Calculated properties

* L12 Pd3Sn [Pm-3m], Mo substituting for Pd, 1 in 24: r2SCAN meta-GGA substitution energy E_sub 2.14 eV
* bismuth disulfide [C2/m, No. 12], Pb-on-Bi substitution (site 1 of 2), 1 out of 12: r²SCAN+D3(BJ) (remark: doubtful) substitution energy E_sub 0.29 eV
* C6 Cr23 [Fm-3m, No. 225], Li-on-Cr substitution (12-fold site), 1 out of 23: MACE-MPA-0 (machine-learned potential) substitution energy E_sub 1.19 eV
* Mg2InSbN4 [Pmn21], Ge substituting for Sb, 1 in 4: PET-OMat-S (machine-learned potential) substitution energy E_sub -0.27 eV
* chalcopyrite ZnSnAs2 [I-42d], Si substituting for As, 1 in 16: MACE-MPA-0 (machine-learned potential) substitution energy E_sub 1.03 eV
* α-Al2O3 [R-3c], P substituting for Al, 1 in 16: DFT (PBEsol) substitution energy E_sub 6.88 eV
* Ga1 In2 Sb3 [C2/m, No. 12], Cd-on-Ga substitution, 1 out of 4: HSE06 hybrid DFT substitution energy E_sub -0.10 eV
* Ag1 Au1 Ba4 O6 [Cmcm, No. 63], Cl-on-O substitution (site 3 of 3), 1 out of 12: SevenNet-0+D3(BJ) (machine-learned potential) substitution energy E_sub 0.22 eV
* Ge7 S2 Se4 Te1 [R3m, No. 160], Cl-on-Te substitution, 1 out of 4: HSE06 hybrid DFT substitution energy E_sub 0.19 eV
* Ba4 O6 Pt1 [R-3c, No. 167], Rh-on-Pt substitution, 1 out of 4: r2SCAN meta-GGA substitution energy E_sub -0.14 eV
* delafossite ScCuO2 [R-3m, No. 166], Sr-on-Sc substitution, 1 out of 7: MACE-MPA-0 (machine-learned potential) substitution energy E_sub 3.04 eV
* Cu1 Pd12 Sn3 [P4/mmm, No. 123], Ge-on-Sn substitution (site 1 of 2), 1 out of 6: PET-OMAD-S (machine-learned potential) substitution energy E_sub 0.57 eV
* Sc4PtAu2Zn [R-3m], Ni substituting for Pt, 1 in 4: HSE06 hybrid DFT (remark: doubtful: it includes the strain energy of another functional's geometry) substitution energy E_sub 2.02 eV
* Br5 Cl1 Rb2 Zr1 [I4mm, No. 107], S-on-Cl substitution, 1 out of 4: DFT-LDA (remark: doubtful: it includes the strain energy of another functional's geometry) substitution energy E_sub 3.05 eV
* Pd3 Se1 [Cmcm, No. 63], Br-on-Se substitution, 1 out of 8: r2SCAN meta-GGA substitution energy E_sub 1.22 eV
* Au1 Ho1 Ni4 [F-43m, No. 216], Lu-on-Ho substitution, 1 out of 4: DFT (PBEsol) substitution energy E_sub -0.35 eV
* Heusler TiCo2Al, Hg-on-Al substitution, 1 out of 8: MACE-MPA-0 (machine-learned potential) substitution energy E_sub 2.69 eV
* Nb6VAl [Pm-3], Mo substituting for V, 1 in 4: r²SCAN-L substitution energy E_sub -0.15 eV
* B1 Pt2 [P6_3/mmc, No. 194], Mg-on-Pt substitution, 1 out of 16: PET-MAD-S 1.6 (machine-learned potential) substitution energy E_sub -1.14 eV
* CdZn2S3 [R3m], Hg substituting for Zn (site 1 of 2), 1 in 8: DFT (PBEsol) substitution energy E_sub 1.28 eV
* Mo1 N4 Nb3 [P-6m2, No. 187], B-on-N substitution (next to 6 Nb), 1 out of 16: r2SCAN meta-GGA substitution energy E_sub 1.75 eV
* Cs1 Se8 Ti5 [C2/m, No. 12], As-on-Se substitution (site 3 of 4), 1 out of 16: HSE06 hybrid DFT (remark: doubtful: it includes the strain energy of another functional's geometry) substitution energy E_sub 1.24 eV
* cubic hafnium(IV) nitride [I-43d, No. 220], Cr-on-Hf substitution, 1 out of 12: r2SCAN meta-GGA (remark: doubtful) substitution energy E_sub 4.36 eV
* Sb1 Te1 [P-3m1, No. 164], Pd-on-Sb substitution (site 2 of 3), 1 out of 24: BEEF-vdW (remark: doubtful: it includes the strain energy of another functional's geometry) substitution energy E_sub 0.33 eV